Computed values

Task: estimate the GW (G₀W₀@r2SCAN) result for Hg3Al2S2Br4 (P-1) (start: r²SCAN).
Answer: theoretical bandgap 3.62 eV

Q: What does HSE06 give for CaSnP2Se6 (P21)?
A: The theoretical bandgap is 2.43 eV.